Simulation summary

We ran PBEsol on a neutral arsenic-on-aluminum antisite defect (As(Al)) (site 2 of 4) in Al3P2As (P-4m2, tetragonal) (48 atoms per supercell, pure elements as reference) and found that its formation energy E_f is 2.54 eV. When a neutral W vacancy (site 4 of 4) in V5W11 (P4/mmm) (32-atom cell, V-rich) is calculated with LDA (remark: doubtful: it includes the strain energy of another functional's geometry), the formation energy E_f is 4.55 eV. When neutral lithium at an interstitial site (Li(i)) in Zn5Se4Te (Imm2, orthorhombic) (30 atoms per supercell, pure elements as reference) is calculated with PBEsol, the formation energy E_f is 0.44 eV. We ran r2SCAN on a neutral missing calcium atom (v(Ca)) (14-fold site) in Ca3Pd2Sn3 (P-1, triclinic) (32 atoms per supercell, pure elements as reference) and found that its formation energy E_f is 2.19 eV. When a neutral Ru vacancy (site 1 of 2) in VWRu6 (P-6m2) (24-atom cell, from the pure elements) is calculated with HSE06 (remark: doubtful: it includes the strain energy of another functional's geometry), the formation energy E_f is 2.30 eV. We ran PET-OMat-S (machine-learned potential) on a neutral missing selenium atom (v(Se)) (site 4 of 5) in Pb2Sn4Se5Te (P3m1, trigonal) (36 atoms per supercell, pure elements as reference) and found that its formation energy E_f is 2.03 eV. We ran OFR2 on a neutral bismuth-on-magnesium antisite defect (Bi(Mg)) in Mg3Rh3Bi (R-3m, rhombohedral) (28 atoms per supercell, pure elements as reference) (remark: doubtful: it includes the strain energy of another functional's geometry) and found that its formation energy E_f is 1.52 eV. When a neutral missing scandium atom (v(Sc)) (14-fold site) in Sc4ZrO (P-1, triclinic) (36 atoms per supercell, pure elements as reference) is calculated with PBEsol, the formation energy E_f is 2.24 eV.